Computed values

When BeB2O4 (I-42d) is calculated with HSE06 hybrid DFT, the formation energy is -2.49 eV per atom.